DFT results

[HSE06 on r2SCAN geometries] amorphous InGaZnO4 (cooled at 270 K/ps), O atom (of a hydroxyl; neighbours In at 2.19 Å (which has 6 O), In at 2.19 Å (6 O), In at 2.42 Å (3 O); H at 0.983 Å; 0.98 Å from the defect) at interstitial H (charge -1; as a hydroxyl; nearest metals In at 2.6 Å, In at 2.7 Å, Ga at 2.8 Å, In at 2.8 Å and In at 3.0 Å) (remark: such values missed their lab check; a learned potential made the glass; metals trap two of the electrons, and in HSE06 such forms are almost never as stable as charge +1; includes a lasting rearrangement of the glass): C_Q(¹⁷O) = -5.60 MHz, η_Q = 0.82